DFT results

crystal, symmetry, system, theory, remark, "Huang–Rhys factor in charge state +2, starting from the geometry of charge state +1", "effective phonon energy at charge +2, +2/+1 configuration coordinate [meV]", "Huang–Rhys factor in charge state +1, starting from the geometry of charge state +2", "effective phonon energy at charge +1, +2/+1 configuration coordinate [meV]", luminescence band width at 0 K for capture of a hole by the defect with charge +1 [eV]
α-quartz SiO2, P3221, "C on O's site next to P on Si's site, net spin 1 μB at charge +2 and 2 μB at charge +1, in a metastable form at charge +1", HSE06, one charge is never the lowest (negative U); it has rearranged away from the named sites; a lower electronic state was found; the pair isn't bound at some charges; one vibration describes it poorly; such values missed their lab check, 73, 24, 160, 16, 0.52